We ran PBE on a (110)-oriented surface of Ba3Sr in No. 225 (6.8 Å thin film) and found that its work function is 2.44 eV.
We ran PET-OMat-S (machine-learned potential) on a (11-20)-oriented surface of TiP in No. 194 (8.6 Å thin film) and found that its surface formation energy is 1.61 J m-2.